Calculated properties

When Ag2Y3 in Pbam is calculated with r2SCAN, the EFG tensor eigenvalue Vzz for Ag is -12.9 ×10²¹ V/m² and the η of the EFG at Ag is 0.08. We ran r2SCAN on Au2PdLa in Cmcm and found that its EFG tensor eigenvalue Vzz for Au is -5.49 ×10²¹ V/m², its η of the EFG at Au is 0.95, its Au NQCC (absolute value) is 72.6 MHz and its highest NQR transition frequency for Au is 41.5 MHz. We ran r2SCAN+rVV10 on PdCuS4 in P-1 and found that its EFG tensor eigenvalue Vzz for Cu is -0.55 ×10²¹ V/m², its η of the EFG at Cu is 0.62, its Cu NQCC (absolute value) is 2.93 MHz and its highest NQR transition frequency for Cu is 1.56 MHz. When Al3Mn in Pnma is calculated with r2SCAN, the EFG tensor eigenvalue Vzz for Mn is 1.46 ×10²¹ V/m², the η of the EFG at Mn is 0.50, the Mn NQCC (absolute value) is 11.7 MHz and the highest NQR transition frequency for Mn is 3.35 MHz. We ran r2SCAN on In2PtRhBa in P4/nmm and found that its EFG tensor eigenvalue Vzz for Ba is -0.20 ×10²¹ V/m², its Ba NQCC (absolute value) is 1.15 MHz and its highest NQR transition frequency for Ba is 0.577 MHz. We ran r2SCAN on Pd3AuZn8 in C2/m and found that its EFG tensor eigenvalue Vzz for Au is -16.9 ×10²¹ V/m², its η of the EFG at Au is 0.01, its Au NQCC (absolute value) is 224 MHz and its highest NQR transition frequency for Au is 112 MHz. When skutterudite IrP3 in Im-3 is calculated with r2SCAN, the EFG tensor eigenvalue Vzz for Ir is -4.35 ×10²¹ V/m², the η of the EFG at Ir is 0.00, the Ir NQCC (absolute value) is 85.7 MHz and the highest NQR transition frequency for Ir is 42.9 MHz. When HgSrO2 in R-3m is calculated with r2SCAN, the EFG tensor eigenvalue Vzz for Hg is -78.4 ×10²¹ V/m² and the η of the EFG at Hg is 0.00. When AuCeBaSe3 in Cmcm is calculated with r2SCAN+rVV10, the EFG tensor eigenvalue Vzz for Au is -9.60 ×10²¹ V/m² and the η of the EFG at Au is 0.72. We ran r2SCAN on VCr3Ir4 in I4/mmm and found that its EFG tensor eigenvalue Vzz for Ir is 10.2 ×10²¹ V/m² and its η of the EFG at Ir is 0.13. We ran r2SCAN on Mg4IrPdGe2 in P-6m2 and found that its EFG tensor eigenvalue Vzz for Ir is 4.82 ×10²¹ V/m², its η of the EFG at Ir is 0.00, its Ir NQCC (absolute value) is 95.2 MHz and its highest NQR transition frequency for Ir is 47.6 MHz. When HgPbBr4 in C2/m is calculated with r2SCAN+rVV10, the EFG tensor eigenvalue Vzz for Hg is -5.71 ×10²¹ V/m², the η of the EFG at Hg is 0.84, the Hg NQCC (absolute value) is 53.5 MHz and the highest NQR transition frequency for Hg is 29.7 MHz.